Calculated properties

With transition-state theory on RPBE//r2SCAN+rVV10, we obtain for the reaction H* + H* → H2(g) (recombinative desorption) at the two atoms of one dimer (Si-H and Si-H) on otherwise clean Si0.25Ge0.75(001)-2×1 (2.51 nm² cell) (remark: r2SCAN+rVV10 missed its lab check on barriers; one random arrangement of the alloy) a log10 of the rate constant in s⁻¹ at 300 °C of -5.8, a log10 of the rate constant in s⁻¹ at 400 °C of -2.9 and a log10 of the rate constant in s⁻¹ at 500 °C of -0.8.

Calculations on the reaction SiH2CH3* → SiH(CH3)* + H* (decomposition of an adsorbed fragment; the group's H moves to a surface Si atom that is three or more bonds from its site, and its Si atom bonds to a surface Ge atom that is two bonds from its site) at the two atoms of one dimer (Si-SiH2CH3 and Si-H) on otherwise clean Si0.5Ge0.5(001)-(2×1) coherently strained to Si (−2.0% strain) (2.36 nm² cell) with transition-state theory on HSE06-D3(BJ)//r2SCAN+rVV10 (remark: r2SCAN+rVV10 missed its lab check on barriers; a spin crossing wasn't calculated; a state with two lone dangling bonds may have a lower, spin-polarized form; a structure isn't fully relaxed; one random arrangement of the alloy) yield a log10[k(400 °C)/s⁻¹], starting from the first state of the path of 5.2, a log10[k(600 °C)/s⁻¹], starting from the first state of the path of 7.0, a log10[k(800 °C)/s⁻¹], starting from the first state of the path of 8.1 and a log10[k(1000 °C)/s⁻¹], starting from the first state of the path of 8.9.

Calculations on the etch step *ReCl3 + *Cl → ReCl4(g) (the Re is an adatom, and takes Cl from the terrace) on (0001) surface of rhenium carrying 5.7 Cl per nm² on the terrace (1.05 nm² cell) with transition-state theory on r2SCAN+rVV10 (remark: not checked against measurements; the products lie above the transition state) yield a log10 of the rate constant for crossing the barrier (in s⁻¹) at 25 °C of 9.4, a log10 of the rate constant for crossing the barrier (in s⁻¹) at 250 °C of 10.8 and a log10 of the rate constant for crossing the barrier (in s⁻¹) at 600 °C of 11.5.

With transition-state theory on HSE06-D3(BJ)//r2SCAN+rVV10, we obtain for the reaction C2H5* → H* + C2H4(g) (β-hydride elimination; the group's β H atom goes to a surface Ga atom that is two bonds from its site) at two neighbouring top atoms (Ga-C2H5 and Ga-H) on H-precovered GaN(0001), reaction site excepted (H on three top atoms in four, 1.05 nm² cell) (remark: not checked against measurements; the products lie above the transition state) a log10 of the rate constant in s⁻¹ at 700 °C of 7.5, a log10 of the rate constant in s⁻¹ at 900 °C of 8.4 and a log10 of the rate constant in s⁻¹ at 1100 °C of 9.1.

Calculations on the reaction WF5* → WF4* + F* (further dissociation; following WF6 → WF5* + F*; the grafted W is bonded to four Mo of the surface) on bare Mo(110) facet (1.12 nm² cell) with transition-state theory on r2SCAN+rVV10 (remark: not checked against measurements) yield a log10 of the rate constant in s⁻¹ at 100 °C of 10.2, a log10 of the rate constant in s⁻¹ at 200 °C of 10.6, a log10 of the rate constant in s⁻¹ at 300 °C of 10.9 and a log10 of the rate constant in s⁻¹ at 400 °C of 11.1.

With transition-state theory on ωB97M-V//r2SCAN+rVV10, we obtain for the reaction (O)2AlCl* + H2O → (O)2Al(OH)* + HCl (co-reactant's ligand exchange; following O-H* + AlCl3 → O-AlCl2* + HCl and then O-H* + O-AlCl2* → (O)2AlCl* + HCl; the grafted Al is bonded to two O and one OH of the surface) on hydroxylated (0001) surface of α-Al2O3 with a bridging OH density of 15.3 nm⁻² (1.37 nm² cell) (remark: r2SCAN+rVV10 missed its lab check on barriers; the products lie above the transition state; the saddle may be that of another motion) a lg(k/s⁻¹), adsorbed state → TS, at 300 °C of 7.3 and a lg(k/s⁻¹), adsorbed state → TS, at 400 °C of 8.0.

With transition-state theory on rev-vdW-DF2//r2SCAN+rVV10, we obtain for the etch step (*O)3SiCl + HF(g) + H2O(g) → (*O)3SiF + HCl(g) + H2O(g) (HF replacing Cl, with H2O as the proton's relay) on α-cristobalite SiO2(101) with a surface chlorine density of 4.9 nm⁻² (1.63 nm² cell) (remark: r2SCAN+rVV10 missed its lab check on barriers; a higher saddle may lie on the way) a log₁₀[k(25 °C)/s⁻¹] for reaction from the adsorbed complex of -2.4, a log₁₀[k(250 °C)/s⁻¹] for reaction from the adsorbed complex of 2.9 and a log₁₀[k(600 °C)/s⁻¹] for reaction from the adsorbed complex of 5.6.

Calculations on the reaction Hf-N-H* + Ti(NMe2)4 → Hf-N-Ti(NMe2)3* + HNMe2 (next cycle's ligand exchange; following N-H* + HfCl4 → N-HfCl3* + HCl and then N-HfCl3* + NH3 → N-HfCl2(NH2)* + HCl and then N-HfCl2(NH2)* + NH3 → N-HfCl(NH2)2* + HCl and then N-HfCl(NH2)2* + NH3 → N-Hf(NH2)3* + HCl; the grafted Hf is bonded to one N and two NH2 of the surface) on β-Si3N4(0001), surface coverage 6.0 NH2 nm⁻² and 6.0 NH nm⁻² (1.50 nm² cell) with transition-state theory on ωB97M-V//r2SCAN+rVV10 (remark: r2SCAN+rVV10 missed its lab check on barriers) yield a lg(k/s⁻¹), adsorbed state → TS, at 100 °C of 1.4, a lg(k/s⁻¹), adsorbed state → TS, at 200 °C of 3.5, a lg(k/s⁻¹), adsorbed state → TS, at 300 °C of 4.9 and a lg(k/s⁻¹), adsorbed state → TS, at 400 °C of 5.9.

With transition-state theory on ωB97M-V//r2SCAN+rVV10, we obtain for the reaction H* + H* → H2(g) (recombinative desorption) with one atom from each of two neighbouring top atoms that aren't dimerised (SiH-H and SiH-H) on hydrogen-covered silicon (001)-2×1 surface with its in-plane lattice parameter changed by −3.0% (2.22 nm² cell) (remark: r2SCAN+rVV10 missed its lab check on barriers; a lower path may exist) a log10 of the rate constant in s⁻¹ at 400 °C of -8.0, a log10 of the rate constant in s⁻¹ at 600 °C of -3.0, a log10 of the rate constant in s⁻¹ at 800 °C of 0.1 and a log10 of the rate constant in s⁻¹ at 1000 °C of 2.2.

With transition-state theory on RPBE//r2SCAN+rVV10, we obtain for the reaction O-Hf(NEtMe)3* + O3 → O-Hf(NEtMe)2(NMeCHMe-OOOH)* (oxidant's insertion; following O-H* + Hf(NEtMe)4 → O-Hf(NEtMe)3* + HNEtMe; the grafted Hf is bonded to two O of the surface) on hydroxylated m-HfO2(-111) (2.3 terminal OH nm⁻², 2.3 bridging OH nm⁻²) (1.31 nm² cell) (remark: not checked against measurements; a barrierless path may exist; a higher saddle may lie on the way; a lower path may exist; a spin crossing wasn't calculated; one determinant describes ozone poorly) a log10[k(100 °C)/s⁻¹], starting from an intermediate of 1.0, a log10[k(200 °C)/s⁻¹], starting from an intermediate of 3.4, a log10[k(300 °C)/s⁻¹], starting from an intermediate of 5.0 and a log10[k(400 °C)/s⁻¹], starting from an intermediate of 6.1.

With transition-state theory on RPBE//r2SCAN+rVV10, we obtain for the etch step *IrF3 + *F → IrF4(g) (the Ir is an adatom, and takes F from the terrace) on (111) surface of iridium carrying 8.8 F per nm² on the terrace (1.02 nm² cell) (remark: not checked against measurements; the products lie above the transition state) a log10 of the rate constant for crossing the barrier (in s⁻¹) at 25 °C of -3.0, a log10 of the rate constant for crossing the barrier (in s⁻¹) at 250 °C of 3.8 and a log10 of the rate constant for crossing the barrier (in s⁻¹) at 600 °C of 7.4.

Calculations on the reaction OMe* → O* + CH3* (ligand's decomposition on a metal; following MeOH → OMe* + H) on bare Rh(111) facet (0.99 nm² cell) with transition-state theory on RPBE//r2SCAN+rVV10 (remark: its electronic state is in doubt; r2SCAN+rVV10's magnetism here may be an artefact) yield a log10 of the rate constant in s⁻¹ at 100 °C of -5.5, a log10 of the rate constant in s⁻¹ at 200 °C of -1.6, a log10 of the rate constant in s⁻¹ at 300 °C of 0.9 and a log10 of the rate constant in s⁻¹ at 400 °C of 2.8.

Calculations on the reaction BH3(g) → BH2* + H* (dissociative adsorption; BH2 goes to the Si atom and H to the P atom) at the two atoms of one dimer (bare Si and bare P) on clean Si(001)-(2×1) (2.36 nm² cell) with transition-state theory on RPBE//r2SCAN+rVV10 (remark: r2SCAN+rVV10 missed its lab check on barriers; a lower path may exist) yield a lg(k/s⁻¹), adsorbed state → TS, at 400 °C of 6.9, a lg(k/s⁻¹), adsorbed state → TS, at 600 °C of 8.6, a lg(k/s⁻¹), adsorbed state → TS, at 800 °C of 9.6 and a lg(k/s⁻¹), adsorbed state → TS, at 1000 °C of 10.3.

Calculations on the reaction Zn (adatom) + In (top layer) → Zn (top layer) + In (adatom) (an adatom's exchange into the top layer) on bare InN(11-20) (1.40 nm² cell) with transition-state theory on rev-vdW-DF2//r2SCAN+rVV10 (remark: not checked against measurements) yield a log10 of the rate constant in s⁻¹ at 400 °C of 3.7, a log10 of the rate constant in s⁻¹ at 550 °C of 5.3 and a log10 of the rate constant in s⁻¹ at 700 °C of 6.5.

Calculations on the reaction SiHCl3(g) → SiHCl2* + Cl* (dissociative adsorption) at the two atoms of one dimer (bare Si and bare Si) on otherwise hydrogen-terminated silicon (001)-(2×1) with one arsenic atom in the nearest equivalent top site not bonded to the reaction site (no H on As, 2.36 nm² cell) with transition-state theory on HSE06-D3(BJ)//r2SCAN+rVV10 (remark: r2SCAN+rVV10 missed its lab check on barriers) yield a lg(k/s⁻¹), adsorbed state → TS, at 800 °C of 11.1 and a lg(k/s⁻¹), adsorbed state → TS, at 1000 °C of 11.2.

With transition-state theory on r2SCAN+rVV10, we obtain for the reaction GeH4(g) → GeH3* + H* (dissociative adsorption) at the two atoms of one dimer (bare Si and bare Si) on clean Si(001)-2×1, with one Sn atom in the nearest like top site that isn't bonded to the site (2.36 nm² cell) (remark: this method missed its lab check on barriers) a lg(k/s⁻¹), adsorbed state → TS, at 800 °C of 10.6 and a lg(k/s⁻¹), adsorbed state → TS, at 1000 °C of 10.8.

Calculations on the reaction H* + H* → H2(g) (recombinative desorption) at the two atoms of one dimer (Ga-H and P-H) on otherwise adsorbate-free GaP(001) in the 2×4 mixed-dimer structure (2.36 nm² cell) with transition-state theory on HSE06-D3(BJ)//r2SCAN+rVV10 (remark: r2SCAN+rVV10 missed its lab check on barriers; a higher saddle may lie on the way; the surface rearranged as it relaxed) yield a log10 of the rate constant in s⁻¹ at 400 °C of 3.0, a log10 of the rate constant in s⁻¹ at 550 °C of 4.8 and a log10 of the rate constant in s⁻¹ at 700 °C of 6.1.

With transition-state theory on r2SCAN+rVV10, we obtain for the etch step *CoBr + *Br → CoBr2(g) (the Co is an adatom, and takes Br from the terrace) on Co(0001) with 1.2 Br per nm² on its terrace (0.84 nm² cell) (remark: not checked against measurements; a higher saddle may lie on the way; the products lie above the transition state; the saddle may be that of another motion) a log10 of the rate constant for crossing the barrier (in s⁻¹) at 25 °C of 10.0, a log10 of the rate constant for crossing the barrier (in s⁻¹) at 250 °C of 11.3 and a log10 of the rate constant for crossing the barrier (in s⁻¹) at 600 °C of 11.9.

Calculations on the etch step *Al + *NH2 + HF(g) + H2O(g) → *Al-F + H2O(g) + NH3(g) (HF turning NH2 into NH3, with H2O as the proton's relay) on AlN(0001) with 75% of the top-layer Al atoms terminated by NH2 and 25% by NH3 (1.00 nm² cell) with transition-state theory on rev-vdW-DF2//r2SCAN+rVV10 (remark: not checked against measurements; the polar slab has an unscreened field) yield a log10 of the rate constant of crossing the barrier in s⁻¹ (from an intermediate, 25 °C) of -15.3, a log10 of the rate constant of crossing the barrier in s⁻¹ (from an intermediate, 250 °C) of -3.3 and a log10 of the rate constant of crossing the barrier in s⁻¹ (from an intermediate, 600 °C) of 3.0.

With transition-state theory on HSE06-D3(BJ)//r2SCAN+rVV10, we obtain for the reaction Si2H6(g) → SiH3* + SiH3* (dissociative adsorption; SiH3 goes to the Si atom and SiH3 to the Ge atom) at the two atoms of one dimer (bare Si and bare Ge) on H-terminated Si0.75Ge0.25(001)-(2×1) apart from the reaction site, pseudomorphically strained to Si (−1.0%) (2.36 nm² cell) (remark: r2SCAN+rVV10 missed its lab check on barriers; one random arrangement of the alloy) a lg(k/s⁻¹), adsorbed state → TS, at 800 °C of 9.5 and a lg(k/s⁻¹), adsorbed state → TS, at 1000 °C of 10.0.

With transition-state theory on HSE06-D3(BJ)//r2SCAN+rVV10, we obtain for the reaction H* + H* → H2(g) (recombinative desorption) at the two atoms of one dimer (Ge-H and Ge-H) on Ge(001) 2×1 surface without co-adsorbates (2.56 nm² cell) (remark: r2SCAN+rVV10 missed its lab check on barriers; a higher saddle may lie on the way; other bonds change too; the surface rearranged as it relaxed) a log10 of the rate constant in s⁻¹ at 300 °C of -3.0, a log10 of the rate constant in s⁻¹ at 400 °C of -0.5 and a log10 of the rate constant in s⁻¹ at 500 °C of 1.3.

Calculations on the etch step *Ti + *OH + HCl(g) → *Ti-Cl + H2O(g) (HCl turning OH into H2O, with its Cl going to Ti; once the site has reacted with 1 HCl) on bare TiO2-terminated tetragonal SrTiO3(001) (1.21 nm² cell) with transition-state theory on rev-vdW-DF2//r2SCAN+rVV10 (remark: not checked against measurements; a barrierless path may exist; the barrier may be largely the molecule's release from another site; the products lie above the transition state) yield a log10 of the rate coefficient in s⁻¹ for crossing the activation barrier from the adsorbed state, 25 °C of 6.0, a log10 of the rate coefficient in s⁻¹ for crossing the activation barrier from the adsorbed state, 250 °C of 9.1 and a log10 of the rate coefficient in s⁻¹ for crossing the activation barrier from the adsorbed state, 600 °C of 10.7.

Calculations on the reaction Bi (adatom) + As (top layer) → Bi (top layer) + As (adatom) (an adatom's exchange into the top layer) on bare GaAs(110) (1.35 nm² cell) with transition-state theory on r2SCAN+rVV10 (remark: not checked against measurements; a lower path may exist) yield a log10 of the rate constant in s⁻¹ at 400 °C of 0.7, a log10 of the rate constant in s⁻¹ at 550 °C of 2.8 and a log10 of the rate constant in s⁻¹ at 700 °C of 4.3.

With transition-state theory on RPBE//r2SCAN+rVV10, we obtain for the reaction O-H* + O-Zr(C5H5)(NMe2)2* → (O)2Zr(C5H5)(NMe2)* + HNMe2 (later ligand exchange; following O-H* + ZrCp(NMe2)3 → O-Zr(C5H5)(NMe2)2* + HNMe2; the grafted Zr is bonded to two O of the surface) on OH-covered a-InGaZnO4 with 6.9 OH nm⁻² (1.16 nm² cell) (remark: r2SCAN+rVV10 missed its lab check on barriers; a higher saddle may lie on the way; may be largely strain; one patch of a glass that a learned potential made; the products lie above the transition state) a log10 of the rate constant in s⁻¹ at 100 °C of -4.0, a log10 of the rate constant in s⁻¹ at 200 °C of -0.5, a log10 of the rate constant in s⁻¹ at 300 °C of 1.8 and a log10 of the rate constant in s⁻¹ at 400 °C of 3.4.